MgZrS₃ (C2/m, no. 12) was studied in DD-r²SCANH with spin-orbit coupling, where its smallest vertical gap relative to the band gap Eg, both from DD-r2SCANH equals 0.11 eV. Within DD-r²SCANH with spin-orbit coupling, Na₃CuO₂ (Ibam, no. 72) is found to have a smallest vertical gap relative to the band gap Eg, both from DD-r2SCANH of 0.18 eV. Within DD-r²SCANH with spin-orbit coupling, GaO (Pbca, no. 61) is found to have a smallest vertical gap relative to the band gap Eg, both from DD-r2SCANH of 0.00 eV. GeSi₅C₆ (P3m1, no. 156) was studied in DD-r²SCANH with spin-orbit coupling, where its smallest vertical gap relative to the band gap Eg, both from DD-r2SCANH equals 1.51 eV. Within DD-r²SCANH with spin-orbit coupling, CdZn₃O₄ (Cm, no. 8) is found to have a smallest vertical gap relative to the band gap Eg, both from DD-r2SCANH of 0.00 eV. NbCu₃Po₄ (P-43m, no. 215) was studied in DD-r²SCANH with spin-orbit coupling, where its smallest vertical gap relative to the band gap Eg, both from DD-r2SCANH equals 0.58 eV. Within DD-r²SCANH with spin-orbit coupling, KAgCO3 (Ibca) is found to have a smallest vertical gap relative to the band gap Eg, both from DD-r2SCANH of 0.02 eV. Ga3AlN4 (Pmn21) was studied in DD-r²SCANH with spin-orbit coupling, where its smallest vertical gap relative to the band gap Eg, both from DD-r2SCANH equals 0.00 eV. Within DD-r²SCANH with spin-orbit coupling, CaMg2MoO6 (R3) is found to have a smallest vertical gap relative to the band gap Eg, both from DD-r2SCANH of 0.00 eV. Within DD-r²SCANH with spin-orbit coupling, ZnIn₂SiAs₄ (I-4, no. 82) is found to have a smallest vertical gap relative to the band gap Eg, both from DD-r2SCANH of 0.00 eV. Zn2Be3Te5 (Cmc21) was studied in DD-r²SCANH with spin-orbit coupling, where its smallest vertical gap relative to the band gap Eg, both from DD-r2SCANH equals 0.12 eV. Within DD-r²SCANH with spin-orbit coupling, rock-salt BaO is found to have a smallest vertical gap relative to the band gap Eg, both from DD-r2SCANH of 0.00 eV. Within DD-r²SCANH with spin-orbit coupling, GaAl₂Sb₃ (Pmn2₁, no. 31) is found to have a smallest vertical gap relative to the band gap Eg, both from DD-r2SCANH of 0.14 eV. Within DD-r²SCANH with spin-orbit coupling, HgBe₂Se₃ (C222₁, no. 20) is found to have a smallest vertical gap relative to the band gap Eg, both from DD-r2SCANH of 0.00 eV. Ga3F8 (C2/m) was studied in DD-r²SCANH with spin-orbit coupling, where its smallest vertical gap relative to the band gap Eg, both from DD-r2SCANH equals 0.17 eV. Within DD-r²SCANH with spin-orbit coupling, Ga2S3 (Iba2) is found to have a smallest vertical gap relative to the band gap Eg, both from DD-r2SCANH of 0.00 eV. Within DD-r²SCANH with spin-orbit coupling, KHg₄InGa₄Se₆S₆ (P1, no. 1) is found to have a smallest vertical gap relative to the band gap Eg, both from DD-r2SCANH of 0.00 eV. Within DD-r²SCANH with spin-orbit coupling, PbO (P2₁3, no. 198) is found to have a smallest vertical gap relative to the band gap Eg, both from DD-r2SCANH of 0.02 eV. LiSbO₃ (C2/m, no. 12) was studied in DD-r²SCANH with spin-orbit coupling, where its smallest vertical gap relative to the band gap Eg, both from DD-r2SCANH equals 0.11 eV. GeSi₂O₆ (C2/c, no. 15) was studied in DD-r²SCANH with spin-orbit coupling, where its smallest vertical gap relative to the band gap Eg, both from DD-r2SCANH equals 0.21 eV. Mg₃CdS₄ (P-43m, no. 215) was studied in DD-r²SCANH with spin-orbit coupling, where its smallest vertical gap relative to the band gap Eg, both from DD-r2SCANH equals 0.00 eV. Within DD-r²SCANH with spin-orbit coupling, Na2PbS2 (C2/c) is found to have a smallest vertical gap relative to the band gap Eg, both from DD-r2SCANH of 0.29 eV. Within DD-r²SCANH with spin-orbit coupling, Hg₃Zn₃Se₄S₂ (C2, no. 5) is found to have a smallest vertical gap relative to the band gap Eg, both from DD-r2SCANH of 0.00 eV. Within DD-r²SCANH with spin-orbit coupling, CsWO₃F (P-1, no. 2) is found to have a smallest vertical gap relative to the band gap Eg, both from DD-r2SCANH of 0.02 eV. Within DD-r²SCANH, MgCo₂S₄ (Fd-3m, no. 227) is found to have a smallest vertical gap relative to the band gap Eg, both from DD-r2SCANH of 0.45 eV. GeS (Ama2, no. 40) was studied in DD-r²SCANH with spin-orbit coupling, where its smallest vertical gap relative to the band gap Eg, both from DD-r2SCANH equals 0.99 eV. Within DD-r²SCANH with spin-orbit coupling, YGaSe2 (R-3m) is found to have a smallest vertical gap relative to the band gap Eg, both from DD-r2SCANH of 1.04 eV. CdZn3In4Ge4N12 (P1) was studied in DD-r²SCANH with spin-orbit coupling, where its smallest vertical gap relative to the band gap Eg, both from DD-r2SCANH equals 0.00 eV. Within DD-r²SCANH with spin-orbit coupling, Cd₂Zn₂PSeSBr (Pc, no. 7) is found to have a smallest vertical gap relative to the band gap Eg, both from DD-r2SCANH of 0.00 eV. Ag₂S₃ (Fdd2, no. 43) was studied in DD-r²SCANH with spin-orbit coupling, where its smallest vertical gap relative to the band gap Eg, both from DD-r2SCANH equals 0.06 eV. AlSbSiO6 (P42nm) was studied in DD-r²SCANH with spin-orbit coupling, where its smallest vertical gap relative to the band gap Eg, both from DD-r2SCANH equals 0.00 eV. Li₃CdSbO₅ (P-1, no. 2) was studied in DD-r²SCANH with spin-orbit coupling, where its smallest vertical gap relative to the band gap Eg, both from DD-r2SCANH equals 0.00 eV.